(111)-oriented silicon in which every top surface atom carries one H atom, etch step (*Si)SiH(OH)2 + HCl(g) → *SiH + SiHCl(OH)2(g) (HCl breaking the last Si-Si back bond), 1.15 nm² cell
functional: r2SCAN+rVV10
remark: this method missed its lab check on barriers
E_a (from the adsorbed state): 1.20 eV
TS energy relative to isolated reactants: 0.90 eV
reverse barrier from the adsorbed products: 2.01 eV

reaction Al(CH3)3* → Al(CH3)2* + CH3* on Al/Ni-terminated NiAl(110) precovered with 1.2 iPr-amd per nm², 1.64 nm² cell, iPr-amd: N,N'-diisopropylacetamidinate
functional: r2SCAN+rVV10//rev-vdW-DF2
remark: the same calculation in rev-vdW-DF2 missed its lab check on clean surfaces' barriers; the saddle has no imaginary mode on a rigid slab
forward barrier E_a,fwd, referenced to the adsorbed reactant: 0.02 eV
E_TS − E(gas-phase reactant): -0.73 eV

amorphous SiC:H dielectric whose H atomic fraction is 42% (represented by Si40C44H60), reaction Si-Si + NH3 → Si-NH2 + H-Si of one molecule with one Si-Si bond, at one 2.31 Å bond picked as typical, with the attacked Si bonded to 1 H, 2 C and 1 Si, and the leaving Si to 2 C and 2 Si at angles of 103°, 113° and 114° to the bond
functional: r2SCAN+rVV10
remark: the glass is a bond-switching model
zero-point energy correction to the pre-reaction complex energy (relative to the free gas and the empty glass): 0.07 eV
zero-point vibrational energy correction to the reaction energy (isolated molecule and bare glass as reactants): 0.02 eV

theta-Al2O3 (space group C2/m), vacancy of Al next to a vacancy of O, charge -2, spin 1/2, on the Al site with 4 O at a mean 1.77 Å and the O site with 3 Al at a mean 1.83 Å, about Cs symmetry, nucleus: Al with 6 O at 1.84 to 1.96 Å, part of the defect, 4.75 Å from the atom with the most spin
functional: r2SCAN on HSE06 geometries
²⁷Al quadrupolar coupling constant: 5.06 MHz
net spin within the atom's Voronoi cell: 0.000 electrons

p(2×2)-O/Ir(111) (0.25 ML, fcc hollow), surface Ir atom (bonded to 9 Ir, and to Xe of the adsorbate; 1.2 Å below the adsorbate-free surface's top heavy atom) beside reacted XeF2 (split into Xe (on Ir) and 2 × F (on Ir)), coverage 0.98 per nm²
functional: PBEsol ΔSCF on r2SCAN+rVV10 geometries
remark: its lab check passed, but had no case like this; other products may be lower
Ir 4f7/2 binding energy (referenced to the Fermi level, calibrated to one measured line): 60.25 eV
XPS chemical shift of Ir 4f7/2 from the substrate component: -0.56 eV

pair of neutral Se and Cs atoms in vacuum, lowest electronic state found, relative to the separate atoms
functional: scalar-relativistic LDA
remark: not checked against measurements
interatomic potential at 0.3 Å: 10837.3 eV
interatomic potential at 0.35 Å: 7377.0 eV
interatomic potential at 0.4 Å: 5104.1 eV
interatomic potential at 0.45 Å: 3600.6 eV
interatomic potential at 0.5 Å: 2632.9 eV
interatomic potential at 0.6 Å: 1512.0 eV

pair of neutral Cd and Sn atoms in vacuum, lowest electronic state found
functional: scalar-relativistic r2SCAN
HOMO energy at 0.35 Å: -4.97 eV
HOMO energy at 0.4 Å: -4.93 eV
HOMO energy at 0.45 Å: -5.34 eV
HOMO energy at 0.5 Å: -6.16 eV
HOMO energy at 0.6 Å: -4.40 eV
HOMO energy at 0.7 Å: -4.11 eV

the sublimation Zn4(dmae)4(Me)4(s) → Zn4(dmae)4(Me)4(g), molecular crystal, space group P42/n, 2 formula units per primitive cell
functional: r2SCAN-D4//rev-vdW-DF2
remark: the same calculation in rev-vdW-DF2 missed its lab check on differences between like compounds
ΔE_sub (static, no vibrations): 139.5 kJ mol⁻¹
enthalpy of sublimation at 298 K: 136.8 kJ mol⁻¹
DFT-D4 dispersion term in the electronic sublimation energy: 95.3 kJ mol⁻¹

aqueous Ga-As scission with HF as the etching species (GaCl2(H2O)-AsH2 cluster for GaAs), 3 further explicit waters, etchant at 1 mol/L, a path on which the metal first binds the new group
functional: ωB97M-V/SMD//B3LYP-D4
remark: this method missed its lab check; the metal has fewer neighbors than in many solids, so may react far more easily than its film; the metal may hold too few waters; ωB97M-V's barriers on metals are below measured ones
Gibbs free energy of activation ΔG‡ at 25 °C for the greatest climb from the reactants or any previously reached minimum: 50.1 kJ mol⁻¹
common logarithm of the transition-state theory (TST) rate per bond per second in 1 molar etchant at 25 °C: 4.0

interstitial N at the Σ9 (221)[1-10] symmetric tilt grain boundary in CsCl-type RuAl, 1.25 solute atoms per nm²
functional: r2SCAN
remark: not checked against measurements
ΔE_seg, most stable site, referenced to the like site in bulk RuAl (negative for binding): -0.64 eV

GaN (space group P63mc), struck Ga lattice atom, wurtzite structure, bonded to 4 N, 192-atom cell at 0 K, kicked about 3° off the line of one of its bonds, away from that neighbour, 67° from pointing at a bonded neighbour, 72° from the c axis, on a line that passes 1.3 Å from the Ga atom 4.3 Å ahead, one trajectory after a recoil of 24.8 eV
functional: r2SCAN molecular dynamics
PKA displacement at t = 5.37 fs: 0.44 Å
PKA displacement at t = 8.1 fs: 0.66 Å
PKA displacement at t = 12.28 fs: 0.98 Å
PKA displacement at t = 18.09 fs: 1.41 Å
PKA displacement at t = 25.94 fs: 1.92 Å
PKA displacement at t = 39.04 fs: 2.60 Å

bare (111)-oriented copper surface, O atom (bonded to H and C, and to Cu of the surface) of intact adsorbed EtOH, coverage 1.14 per nm²
functional: r2SCAN on r2SCAN+rVV10 geometries
initial-state Bader charge of O (no core hole): -1.20 e
Bader charge of O with the core hole (hole charge included): -0.82 e
screening electrons gained by the adsorbate with the core hole (Bader count, which overstates charge transfer): 0.40

AlN(0001), with three F for every four top Al atoms, etch step *AlF + *N + HF(g) + H2O(g) → *AlF-F + *N-H + H2O(g) (HF splitting its H-F bond over AlF and N, with H2O as the proton's relay), at a site with one N that starts bonded to Al at 1.91, Al at 1.93, Al at 1.94 and Al at 1.95 Å, 1.00 nm² cell
functional: r2SCAN+rVV10
remark: not checked against measurements; a better way to the gas may need less; a higher saddle may lie on the way; a lower path may exist; other bonds change too; the polar slab has an unscreened field; the saddle covers only a later part of the step
overall reaction barrier, taken as the greatest climb from any state to a later one on the energy profile including desorption: 3.41 eV

Ru/o-Hf0.5Zr0.5O2/Ru stack in short circuit ((111)-oriented Pca2_1 film, (0001)-oriented metal), 6 cation planes thick, ordered alloy, hcp Ru strained to fit the film, abrupt single-domain model, polarization counted from cubic fluorite, with Al in place of all the outermost cations and 1/2 O removed for each outermost cation at its top interface, polarized away from the top interface, at the interface that the polarization points toward
functional: r2SCAN+rVV10
remark: not checked against measurements
area-normalised count of contacts from film hafnium to electrode ruthenium: 13.3 per nm²
shortest Hf(film)–Ru(electrode) distance: 2.99 Å
mean interfacial bond length between film Hf and electrode Ru: 3.30 Å

threefold-coordinated (sp²) amorphous BN, reaction B-N + HF → B-F + H-N of one molecule with one B-N bond, at one 1.46 Å bond picked for a low transition state, with the attacked B bonded to 3 N, and the leaving N to 3 B at angles of 95° and 139° to the bond
functional: r2SCAN+rVV10
remark: this method missed its lab check on reaction energies; the glass is a bond-switching model; other bonds change too
E(product) − E(empty glass) − E(free molecule): -2.33 eV

the reaction Ru(cod)(CO)3(g) → Ru(s) + 13/2 C(s) + 3/2 CO2(g) + 3 CH4(g), cod: 1,5-cyclooctadiene
functional: optB88-vdW//rev-vdW-DF2
remark: this method missed its lab check, putting depositions too far uphill
reaction energy (electronic): -4.47 eV
reaction Gibbs energy at 200 °C with all gaseous species at partial pressures of 1 bar: -6.72 eV
reaction Gibbs energy at 300 °C with all gaseous species at partial pressures of 1 bar: -7.14 eV
reaction Gibbs energy at 400 °C with all gaseous species at partial pressures of 1 bar: -7.55 eV